Computed values

With PBEsol ΔSCF on HSE06 geometries, we obtain for an O atom (bonded to 3 Al at 1.78 to 1.82 Å; 2.9 Å from the defect's centre; 1.5 Å into the amorphous Al2O3 from the interface) at an O vacancy with added N (charge 0; spin moment 1 μB; 0.6 Å into the amorphous InGaZnO4 from the interface) in a stack of amorphous Al2O3 on amorphous InGaZnO4 (remark: atoms' shifts narrowly missed their lab check; one small model of the interface; the band offset between the layers probably has the wrong sign) an O 1s binding energy shift due to initial-state effects, relative to the line averaged over the interior of the amorphous InGaZnO4 before the defect is introduced of -0.23 eV and a total minus initial-state O 1s BE shift, both measured from the mean line inside the amorphous InGaZnO4 with the defect absent of 1.34 eV.

Calculations on an O atom (bonded to H and O, and to Hf of the surface; donating an H bond to O) of intact adsorbed H2O2 on hydroxylated m-HfO2(-111) with terminal and bridging OH coverages of 2.3 and 2.3 nm⁻² (coverage 0.76 per nm²) with r2SCAN ΔSCF on r2SCAN+rVV10 geometries (remark: not checked against measurements) yield an initial-state part of the O 1s shift (relative to O bonded to H and O in gaseous H2O2) of 0.26 eV.

With r2SCAN ΔSCF on r2SCAN+rVV10 geometries, we obtain for an O atom (in O2; bonded to O, and to Ge of the surface; one of 2 alike) of reacted O3 (split into O (on Ge) and O2 (on Ge)) on pristine p(2×2)-reconstructed Ge(100) with buckled dimers (coverage 0.78 per nm²) (remark: not checked against measurements; other products may be lower) a ΔBE_initial(O 1s) vs O bonded to O in gas-phase O3 of -1.96 eV.

Calculations on an O atom (in C9H17N2O3Zr; bonded to 2 O) of the adsorbed product of the step O-Zr(C5H5)(NMe2)2* + O3 → O-Zr(NMe2)2(C5H5O3)* (earlier: ZrCp(NMe2)3 binds at O-H and loses NMe2 as HNMe2) on monoclinic ZrO2(-111) hydroxylated to 4.5 bridged OH groups/nm² (coverage 0.75 per nm²) with r2SCAN ΔSCF on r2SCAN+rVV10 geometries (remark: not checked against measurements; the product may have lower forms) yield an initial-state part of the O 1s shift (relative to O bonded to 2 O in gaseous O3) of -5.52 eV.

Calculations on an O atom (in C5MoO5; bonded to C; one of 3 alike) of the adsorbed product of the step Mo(CO)6 → Mo(CO)5* + CO* on pristine W(110) (coverage 0.88 per nm²) with r2SCAN ΔSCF on r2SCAN+rVV10 geometries (remark: not checked against measurements; the product may have lower forms) yield an initial-state part of the O 1s shift (relative to O bonded to C in gaseous hexacarbonylmolybdenum, after adding the adsorbate-free surface's work function) of -0.21 eV.

Calculations on an O atom (in C2H6AlO3; bonded to C and O; accepting an H bond from O) of the adsorbed product of the step O-AlMe2* + O3 → O-AlMe(CH2-OOOH)* (earlier: AlMe3 monomer binds at O-H and loses Me as CH4) on hydroxyl-terminated α-Al2O3(0001) at a bridging OH coverage of 15.3 nm⁻² (coverage 0.73 per nm²) with r2SCAN ΔSCF on r2SCAN+rVV10 geometries (remark: its lab check passed, but had no case like this; the product may have lower forms) yield an initial-state O 1s chemical shift referenced to the substrate signal of 3.20 eV.

With r2SCAN ΔSCF on r2SCAN+rVV10 geometries, we obtain for an O atom (in C9H21O6Ti; bonded to 2 O) of the adsorbed product of the step O-Ti(OiPr)3* + O3 → O-Ti(OiPr)2(OCMe2-OOOH)* (earlier: Ti(OiPr)4 binds at O-H and loses OiPr as iPrOH) on (001)-oriented anatase TiO2 after surface hydroxylation (4.7 × 10¹⁴ terminal OH groups/cm²) (coverage 0.78 per nm²) (remark: its lab check passed, but had no case like this; the real surface's full reconstruction is left out; the product may have lower forms) an initial-state O 1s chemical shift referenced to the substrate signal of 2.76 eV.

Calculations on an O atom (bonded to Si and Cl of the surface) of reacted atomic O (turned into ClO (with Cl from the slab, on Si)) on SiO2(101) (α-cristobalite, 4.9 Cl nm⁻²) (coverage 0.61 per nm²) with r2SCAN ΔSCF on r2SCAN+rVV10 geometries (remark: not checked against measurements; other products may be lower) yield an initial-state term of ΔE_B(O 1s) relative to O attached to 2 H in H2O gas of 2.22 eV.

Calculations on an O atom (bonded to 1 Si at 1.61 Å and 1 Ti at 1.88 Å with an angle of 140°; bonded to the added Ti; 0.2 Å into the amorphous SiO2 from the interface) at Ti on Hf's site (charge -1; spin moment 1 μB; at the interface) in a stack of amorphous HfO2 on amorphous SiO2 with PBEsol ΔSCF on HSE06 geometries (remark: atoms' shifts narrowly missed their lab check; one small model of the interface; includes a wider rearrangement of the stack) yield an O 1s core-level shift in the initial-state approximation, with respect to the same atom in the absence of the defect of -0.32 eV and a final-state component of the O 1s CLS vs. the same atom in the defect-free cell of -0.09 eV.

Calculations on the N–vacancy complex (N_O–Vac_In) in monoclinic ZnGaInO4 (P2/m) (Ga and Zn ordered in rows, charge +2, on the In site with 6 O at 2.15 to 2.21 Å and the O site with 1 Ga at 1.94 Å and 3 In at 2.21 to 2.23 Å, atom: O with 1 N at 1.27 Å and 2 In at 2.38 to 2.45 Å, 1.3 Å from the defect) with r2SCAN ΔSCF (remark: such values missed their lab check) yield an initial-state contribution to the O 1s core-level shift relative to the same site in the perfect crystal of 3.48 eV.

Calculations on an O atom (bonded to 2 Si at 1.63 to 1.65 Å with an angle of 120°; 5.2 Å from the defect's centre; 1.9 Å into the Si from the interface) at interstitial H (charge 0; spin moment 1 μB; 0.4 Å into the Si from the interface) in a stack of Si4O5N2 on Si(001) with PBEsol ΔSCF on HSE06 geometries (remark: atoms' shifts narrowly missed their lab check; one small model of the interface) yield an O 1s core-level shift in the initial-state approximation, with respect to the same atom in the absence of the defect of 0.01 eV and a final-state component of the O 1s CLS vs. the same atom in the defect-free cell of 0.00 eV.

Calculations on an O atom (in CO2; bonded to C) of reacted CO2 (turned into C2H3O2 (with CH3 from the slab, on Si)) on CH3-terminated Si(111) (one CH3 per surface Si atom) (coverage 0.87 per nm²) with r2SCAN ΔSCF on r2SCAN+rVV10 geometries (remark: not checked against measurements; other products may be lower) yield an initial-state component of the O 1s binding energy shift with respect to O bound to C in gaseous CO2 of -2.65 eV.

With r2SCAN ΔSCF on r2SCAN+rVV10 geometries, we obtain for an O atom (bonded to Mo; accepting an H bond from N; one of 2 alike) of intact adsorbed MoO2Cl2 on AlN(0001), with NH2 on three in four of the top Al atoms and NH3 on the rest (coverage 1.00 per nm²) (remark: not checked against measurements; the slab has an unscreened polarization field) an initial-state component of the O 1s binding energy shift with respect to O bound to Mo in gaseous MoO2Cl2 of -1.62 eV.

With PBEsol ΔSCF on HSE06 geometries, we obtain for an O atom (bonded to 2 Zr at 2.06 to 2.23 Å and 2 Hf at 2.26 to 2.35 Å; 2.2 Å from the defect's centre; 2.4 Å into the orthorhombic Hf0.5Zr0.5O2 from the interface) at an O vacancy (charge +1; spin moment 1 μB; 3.0 Å into the orthorhombic Hf0.5Zr0.5O2 from the interface) in a stack of orthorhombic Hf0.5Zr0.5O2(100) on amorphous SiO2 (remark: atoms' shifts narrowly missed their lab check; one small model of the interface; the alloy is an ordered stand-in) an O 1s core-level shift in the initial-state approximation, with respect to the same atom in the absence of the defect of 0.29 eV and a final-state component of the O 1s CLS vs. the same atom in the defect-free cell of -0.15 eV.

Calculations on an O atom (bonded to C and Si, and to Ru of the surface; one of 3 alike) of intact adsorbed Si(OEt)4 on pristine Ru(0001) (coverage 0.99 per nm²) with r2SCAN ΔSCF on r2SCAN+rVV10 geometries (remark: not checked against measurements) yield an initial-state part of the O 1s shift (relative to O bonded to C and Si in gaseous Si(OEt)4, after adding the adsorbate-free surface's work function) of 3.09 eV.

With r2SCAN ΔSCF on r2SCAN+rVV10 geometries, we obtain for an O atom (bonded to O and 3 Mg of the surface) of reacted atomic O (turned into HO2 (with OH from the slab, on Mg)) on hydroxylated MgO(111) surface with 13.1 bridging OH groups per nm² (coverage 1.09 per nm²) (remark: not checked against measurements; other products may be lower) an initial-state term of ΔE_B(O 1s) relative to O attached to 2 H in H2O gas of -2.18 eV.

Calculations on an O atom (bonded to 2 Si at 1.65 to 1.66 Å with an angle of 148°; 1.7 Å from the defect's centre; 0.1 Å into the Si0.75Ge0.25 from the Si0.75Ge0.25/SiO2 interface at the channel's upper face) at a Si dangling bond (backed by one Ge, one O and one Si) (charge 0; spin moment 1 μB; 0.6 Å into the Si0.75Ge0.25 from the Si0.75Ge0.25/SiO2 interface at the channel's upper face) in a stack of HfO2/SiO2/Si0.75Ge0.25(001) (channel strained to Si) with PBEsol ΔSCF on HSE06 geometries (remark: atoms' shifts narrowly missed their lab check; one small model of the interface; the alloy is an ordered stand-in) yield an O 1s core-level shift in the initial-state approximation, with respect to the same atom in the absence of the defect of 0.00 eV and a final-state component of the O 1s CLS vs. the same atom in the defect-free cell of -0.15 eV.

Calculations on an O atom (in C6H15O3Si; bonded to C and Si; one of 2 alike) of reacted Si(OEt)4 (split into C6H15O3Si (on Mo and O) and C2H5O (on Mo)) on Mo(110), with half a layer of O in threefold hollows (2×1) (coverage 0.89 per nm²) with r2SCAN ΔSCF on r2SCAN+rVV10 geometries (remark: not checked against measurements; other products may be lower) yield an initial-state part of the O 1s shift (relative to O bonded to C and Si in gaseous Si(OEt)4, after adding the adsorbate-free surface's work function) of 1.57 eV.

With PBEsol ΔSCF on HSE06 geometries, we obtain for an O atom (bonded to 1 H at 0.97 Å and 1 Si at 1.60 Å with an angle of 125°; bonded to the added H; 1.2 Å into the amorphous SiO2 from the interface at the C face (000-1) of 4H-SiC) at interstitial H (charge 0; spin moment 1 μB; 1.0 Å into the amorphous SiO2 from the interface at the C face (000-1) of 4H-SiC) in a stack of nitrided SiO2 on the polar faces of 4H-SiC (remark: atoms' shifts narrowly missed their lab check; one small model of the interface; the H stays a proton, with its electrons on the stack's own atoms) an O 1s core-level shift in the initial-state approximation, with respect to the same atom in the absence of the defect of -0.71 eV and a final-state component of the O 1s CLS vs. the same atom in the defect-free cell of 0.57 eV.

Calculations on an O atom (bonded to 2 Si at 1.63 to 1.64 Å with an angle of 142°; 3.2 Å from the defect's centre; 1.7 Å into the amorphous SiO2 from the interface) at a Si dangling bond (backed by three Si, a model of the Pb1 centre) (charge 0; spin moment 1 μB; 0.6 Å into the Si from the interface) in a stack of nitrided SiO2 on Si(001) with PBEsol ΔSCF on HSE06 geometries (remark: atoms' shifts narrowly missed their lab check; one small model of the interface) yield an O 1s binding energy shift due to initial-state effects, relative to the line averaged over the interior of the amorphous SiO2 before the defect is introduced of 0.08 eV and a total minus initial-state O 1s BE shift, both measured from the mean line inside the amorphous SiO2 with the defect absent of -0.63 eV.

Calculations on an O atom (bonded to 2 Hf at 1.93 to 1.94 Å with an angle of 154°; 5.7 Å from the defect's centre; 4.7 Å into the amorphous HfO2 from the interface) at an O vacancy (charge -1; spin moment 1 μB; 1.7 Å into the amorphous HfO2 from the interface) in a stack of amorphous HfO2 on an amorphous Al2O3 substrate with PBEsol ΔSCF on HSE06 geometries (remark: atoms' shifts narrowly missed their lab check; one small model of the interface; includes a wider rearrangement of the stack) yield an O 1s binding energy shift due to initial-state effects, relative to the line averaged over the interior of the amorphous HfO2 before the defect is introduced of -0.43 eV and a total minus initial-state O 1s BE shift, both measured from the mean line inside the amorphous HfO2 with the defect absent of 0.03 eV.

With r2SCAN ΔSCF on r2SCAN+rVV10 geometries, we obtain for a surface O atom (bonded to In, and to Hf of the adsorbate; accepting an H bond from O; 0.7 Å above the adsorbate-free surface's top heavy atom) beside the adsorbed product of the step O-H* + Hf(NEtMe)4 → O-Hf(NEtMe)3* + HNEtMe on hydroxylated bixbyite In2O3(111), with 3.4 bridging OH per nm² (coverage 0.56 per nm²) (remark: its lab check passed, but had no case like this; the product may have lower forms) an initial-state O 1s chemical shift referenced to the substrate signal of -0.55 eV.

Calculations on an O atom (bonded to 3 Al at 1.78 to 1.93 Å; 3.0 Å from the defect's centre; 5.3 Å into the amorphous Al2O3 from the interface at the Ga face (0001) of Al0.25Ga0.75N) at an O vacancy (charge +1; spin moment 1 μB; 4.8 Å into the amorphous Al2O3 from the interface at the Ga face (0001) of Al0.25Ga0.75N) in a stack of Al2O3-covered Al0.25Ga0.75N(0001) with PBEsol ΔSCF on HSE06 geometries (remark: atoms' shifts narrowly missed their lab check; one small model of the interface; the glass has partly ordered; atoms move off their sites) yield an O 1s binding energy shift due to initial-state effects, relative to the line averaged over the interior of the amorphous Al2O3 before the defect is introduced of 0.61 eV and a total minus initial-state O 1s BE shift, both measured from the mean line inside the amorphous Al2O3 with the defect absent of -0.06 eV.

With r2SCAN ΔSCF on r2SCAN+rVV10 geometries, we obtain for an O atom (in C5MoO5; bonded to C; one of 5 alike) of reacted Mo(CO)6 (split into C5MoO5 (on Ni and Si) and CO (on Ni)) on bare NiSi(010), in the setting Pnma, whose b is the shortest axis (coverage 0.89 per nm²) (remark: not checked against measurements; the thin slab distorts; the surface is metastable, as it has a lower form; other products may be lower) an initial-state part of the O 1s shift (relative to O bonded to C in gaseous hexacarbonylmolybdenum, after adding the adsorbate-free surface's work function) of -0.11 eV.

With PBEsol ΔSCF on HSE06 geometries, we obtain for an O atom (bonded to 2 Si at 1.59 to 1.63 Å with an angle of 132°; 4.3 Å from the defect's centre; 0.9 Å into the amorphous SiO2 from the interface) at an O vacancy (charge -1; spin moment 1 μB; 2.7 Å into the amorphous SiO2 from the interface) in a stack of SiO2 on Si3N4 (remark: atoms' shifts narrowly missed their lab check; one small model of the interface) an O 1s core-level shift in the initial-state approximation, with respect to the same atom in the absence of the defect of -0.70 eV and a final-state component of the O 1s CLS vs. the same atom in the defect-free cell of -0.05 eV.

With PBEsol ΔSCF on HSE06 geometries, we obtain for an O atom (bonded to 2 Ga at 1.81 to 1.82 Å with an angle of 112°; 1.8 Å from the defect's centre; 3.9 Å into the amorphous InGaZnO4 from the interface) at a Ga vacancy with added H (charge +1; spin moment 1 μB; 2.8 Å into the amorphous InGaZnO4 from the interface) in a stack of amorphous SiO2 on an amorphous InGaZnO4 substrate (remark: atoms' shifts narrowly missed their lab check; one small model of the interface; includes a wider rearrangement of the stack) an O 1s binding energy shift due to initial-state effects, relative to the line averaged over the interior of the amorphous InGaZnO4 before the defect is introduced of -0.49 eV and a total minus initial-state O 1s BE shift, both measured from the mean line inside the amorphous InGaZnO4 with the defect absent of 0.18 eV.

Calculations on an O atom (in ClMoO2; bonded to Mo, and to La of the surface; one of 2 alike) of the adsorbed product of the step MoO2Cl2 → MoO2Cl* + Cl* on bare h-La2O3(0001) (coverage 0.83 per nm²) with r2SCAN ΔSCF on r2SCAN+rVV10 geometries (remark: its lab check passed, but had no case like this; the substrate's O line converged slowly; the product may have lower forms) yield an initial-state O 1s chemical shift referenced to the substrate signal of 1.02 eV.

With PBEsol ΔSCF on HSE06 geometries, we obtain for an O atom (bonded to 2 Si at 1.62 to 1.65 Å with an angle of 139°; 3.3 Å from the defect's centre; 0.6 Å into the amorphous SiO2 from the Si/SiO2 interface at the channel's lower face) at a Si dangling bond (backed by three Si, a centre of the Pb family) (charge 0; spin moment 1 μB; 0.9 Å into the Si from the Si/SiO2 interface at the channel's lower face) in a stack of HfO2 on Si(110) with an interfacial SiO2 layer (remark: atoms' shifts narrowly missed their lab check; one small model of the interface) an initial-state part of the O 1s shift (relative to the mean line inside the amorphous SiO2 on the channel's upper face without the defect) of -0.08 eV and a final-state (screening) part of the O 1s shift (relative to the mean line inside the amorphous SiO2 on the channel's upper face without the defect) of -0.67 eV.

Calculations on an O atom (bonded to C; one of 3 alike) of intact adsorbed Mo(CO)6 on bare Co(0001) (coverage 1.19 per nm²) with r2SCAN ΔSCF on r2SCAN+rVV10 geometries (remark: not checked against measurements; at best metastable, as a reacted form is lower) yield an initial-state part of the O 1s shift (relative to O bonded to C in gaseous hexacarbonylmolybdenum, after adding the adsorbate-free surface's work function) of -0.06 eV.

Calculations on an O atom (bonded to C; one of 2 alike) of intact adsorbed Mo(CO)6 on structurally distorted (100)-oriented cubic TaN with a bare surface (coverage 0.65 per nm²) with r2SCAN ΔSCF on r2SCAN+rVV10 geometries (remark: not checked against measurements; the thin slab distorts; the surface is metastable, as it has a lower form; the slab is probably too thin, so it may be 0.4 eV off) yield an initial-state part of the O 1s shift (relative to O bonded to C in gaseous hexacarbonylmolybdenum, after adding the adsorbate-free surface's work function) of -1.36 eV.

Calculations on an O atom (bonded to H and C; donating an H bond to O) of intact adsorbed acetylacetone (enol) on bare (0001)-oriented β-Si3N4 surface (coverage 0.67 per nm²) with r2SCAN ΔSCF on r2SCAN+rVV10 geometries (remark: not checked against measurements; the surface is metastable, as it has a lower form; at best metastable, as a reacted form is lower) yield an initial-state part of the O 1s shift (relative to O bonded to H and C in gaseous Hacac) of 2.47 eV.